First-principles data

Q: What does r2SCAN meta-GGA give for CSn2Ti4 (I4/mmm, No. 139)?
A: The colour parameter L* is 73, the color coordinate a* is 1, the CIELAB b* is -3 and the CIELAB chroma is 3.

Task: estimate the r2SCAN meta-GGA result for Ge4Pd7Y3 (C2/m, No. 12).
Answer: colour parameter L* 76, color coordinate a* 0.00, CIELAB b* 2 and CIELAB chroma 2

Task: estimate the r2SCAN meta-GGA result for Al4Ba2CuPt (Amm2, No. 38).
Answer: colour parameter L* 73, color coordinate a* 4, CIELAB b* 2 and CIELAB chroma 4

Q: What does r2SCAN meta-GGA give for LaORuSb (P4/nmm, No. 129)?
A: The colour parameter L* is 70, the color coordinate a* is 13, the CIELAB b* is 3 and the CIELAB chroma is 14.

Q: What does r2SCAN meta-GGA give for HfZn2Al3 (Cmmm)?
A: The colour parameter L* is 82, the color coordinate a* is 0.00, the CIELAB b* is -2 and the CIELAB chroma is 2.

Task: estimate the r2SCAN meta-GGA result for Ag2Ge2Nd (I4/mmm, No. 139).
Answer: colour parameter L* 74, color coordinate a* -1, CIELAB b* 0.00 and CIELAB chroma 1

Q: What does r2SCAN meta-GGA give for Rh4Zn2GaGe (P4/mmm)?
A: The colour parameter L* is 76, the color coordinate a* is -1, the CIELAB b* is 0.00 and the CIELAB chroma is 1.

Q: What does r2SCAN+rVV10 give for AgBi3 (Imm2, No. 44)?
A: The colour parameter L* is 87, the color coordinate a* is -3, the CIELAB b* is 3 and the CIELAB chroma is 4.